Task: estimate the Stillinger-Weber (force field) result for rhombohedral Hg3S2Se (space group R3m, rhombohedral).
Answer: V/N 26 Å^3/atom

Q: What does LDA give for monoclinic Sn2NiCu4Ag (space group Pm, monoclinic)?
A: The density of electronic states g(E) within roughly 0.2 eV on either side of the Fermi level is 0.385 states/eV per atom.

Task: estimate the PET-OMat-S (machine-learned potential) result for hexagonal LiKRbP (space group P6_3mc, hexagonal) (remark: doubtful: it relaxed to a cell whose proportions differ from the given one's by over 8%).
Answer: C44 5.54 GPa, Voigt-Reuss-Hill Poisson ratio ν_VRH 0.223, polycrystalline longitudinal elastic wave velocity vl 3.042 km s⁻¹, transverse elastic wave velocity in the polycrystal 1.817 km s⁻¹ and Debye characteristic temperature from elastic data 185.9 K

Task: estimate the r²SCAN+rVV10 result for orthorhombic Ni2Pb3Se5 (space group Cmmm, orthorhombic).
Answer: density 7.899 g cm⁻³, ⟨dNN⟩ 2.555 angstrom, lattice parameter along the a axis 4.807 angstrom, cell parameter along the b axis 24.82 angstrom, length of lattice vector c 3.995 angstrom and average Se-site bond length (first coordination sphere) 2.380 angstrom

Task: estimate the PBEsol result for hexagonal Al2TaHf3C2 (space group P-6m2, hexagonal).
Answer: formation enthalpy -0.7 eV atom⁻¹

Q: What does SevenNet-0 (machine-learned potential) give for monoclinic PtCs4O4 (space group C2/m, monoclinic) (-1.5% biaxial strain in the (001) plane)?
A: The V/N is 26 Å^3/atom.

Q: What does HSE06+D3 give for triclinic C3H5N9 (space group P-1, triclinic) (-2% biaxial strain in the (001) plane)?
A: The computed smallest valence-to-conduction band gap at the same k-point is 4.798 eV, the E(ε) − E(0) is 1.536 meV/atom and the average of the two in-plane principal stresses (tension taken as positive) is -1.024 GPa.

Q: What does MACE-MPA-0 (machine-learned potential) give for tetragonal RuPdEuGe2 (space group I-4m2, tetragonal)?
A: The wavenumber of the lowest-lying optical phonon at the Brillouin zone centre (negative if imaginary) is 77.10 cm-1.

Task: estimate the r2SCAN result for hexagonal GaRhGd (space group P-62m, hexagonal) (on the lattice of LaRhGa).
Answer: density of electronic states g(E) within roughly 0.2 eV on either side of the Fermi level 0.663 states/eV per atom, spin polarization P close to the Fermi level 5.14 % and maximum site-projected spin moment 6.860 μ_B

Task: estimate the evGW@r²SCAN result for triclinic BiSbS4 (space group P1, triclinic) (P1 order with 60% unlike pairs) (remark: doubtful: the step to a band edge, which was taken from another method's bands, may not hold here).
Answer: computed band gap Eg 1.4 eV

Q: What does MVS give for HoFe3Au2 (space group P6/mmm) (on the lattice of HoFe3Cu2)?
A: The density of electronic states g(E) within roughly 0.2 eV on either side of the Fermi level is 1.087 states/eV per atom, the spin polarization P close to the Fermi level is -71.73 % and the maximum site-projected spin moment is 3.742 μ_B.

Q: What does PET-MAD-S 1.6 (machine-learned potential) give for monoclinic InCu2BaSe3S (space group Cm, monoclinic) (-4.5% uniaxial strain along [010])?
A: The V/N is 25 Å^3/atom.

Q: What does HSE06+D3(BJ) give for rhombohedral C4Cl3CoO4Ge (space group R3, rhombohedral) (at 1 GPa)?
A: The electron effective mass m* is 2.01 m_0.

Task: estimate the PBEsol result for tetragonal Mo2LaSi2C (space group P4/mmm, tetragonal).
Answer: V/N 16 Å^3/atom

Task: estimate the r2SCAN result for MgZn3Se4 (space group Pm).
Answer: V/N 24 Å^3/atom

Q: What does AM05 give for orthorhombic PbW2Ta (space group Ama2, orthorhombic) (remark: doubtful: it includes the strain energy of another functional's geometry)?
A: The formation enthalpy is 0.5 eV atom⁻¹.

Q: What does PBE give for orthorhombic Mn2Lu5C7 (space group Cmmm, orthorhombic)?
A: The total magnetic moment per atom is 0.0 μB per atom.

Task: estimate the r2SCAN result for ZrNiGe (space group Pnma).
Answer: computed band gap Eg 0.0 eV

Q: What does r2SCAN give for orthorhombic MnFe5GeGa (space group Amm2, orthorhombic)?
A: The density of electronic states g(E) within roughly 0.2 eV on either side of the Fermi level is 0.545 states/eV per atom, the spin polarization P close to the Fermi level is -28.85 % and the maximum site-projected spin moment is 2.812 μ_B.

Task: estimate the MS0 result for stannite Cu2CdSnS4 (space group I-42m) (-1% uniaxial strain along [100]).
Answer: computed smallest valence-to-conduction band gap at the same k-point 0.217 eV
Measurements on unstrained Cu2CdSnS4 (tetragonal, I-42m) find a band gap of 1.4 eV.

Q: What does r2SCAN give for monoclinic ordered Ta0.5Nb0.5C (space group Pm, monoclinic)?
A: The formation enthalpy is -0.7 eV atom⁻¹.

Task: estimate the PBEsol result for orthorhombic CdCa2PSb (space group Cmc2_1, orthorhombic) (+1% uniaxial strain along [100], other dimensions held).
Answer: computed band gap Eg 0.8 eV

Task: estimate the PET-OMat-S (machine-learned potential) result for orthorhombic Hf2CuCeN4 (space group Cmcm, orthorhombic).
Answer: V/N 12 Å^3/atom

Task: estimate the PBEsol result for Ba3Y4O9 (space group R3) (-2.4% biaxial strain in the (0001) plane).
Answer: V/N 16 Å^3/atom